First-principles data

PdPt7Bi2As2 (I4/mmm) / DFT (r2SCAN) / width of hyperbolic range: 0.00 eV / mean interband ε2 from 800 to 2500 nm: 49
Mg5AgZn2 (I4/mcm) / DFT (r2SCAN) / electrons per atom (filled shells, Ag 4d): 9.9 / band centre from the Fermi level (filled shells, Ag 4d): -5.39 eV / electrons per atom (filled shells, Zn 3d): 10 / band centre from the Fermi level (filled shells, Zn 3d): -7.75 eV
C16H15NOS (Cc) / r²SCAN+rVV10 / electrons per atom (filled shells, C 2p): 2.8 / band centre from the valence band top (filled shells, C 2p): -4.81 eV / electrons per atom (filled shells, H 1s): 0.7 / band centre from the valence band top (filled shells, H 1s): -5.58 eV / electrons per atom (filled shells, O 2p): 4.7 / band centre from the valence band top (filled shells, O 2p): -2.96 eV
As2 Au1 La2 O1 (C2/m, no. 12) / DFT (r2SCAN) / energy of formation: -1.92 eV per atom
Ga1 Pd2 Sr2 (C2/c, no. 15) / DFT (r2SCAN) / mean Bader charge (Sr): 1.30 e / mean Bader charge (Pd): -1.14 e / mean Bader charge (Ga): -0.33 e
Cs2 I8 Th1 (C2/m, no. 12) / r²SCAN+rVV10 / volume: 50.3 Å³ per atom
Mn3 O24 P6 Sn1 (P1, no. 1) / r²SCAN+U / energy of formation: -2.09 eV per atom
Ca1 Pd2 Ti1 (P4/mmm, no. 123) / DFT (r2SCAN) / states at the Fermi level: 0.72 per eV per atom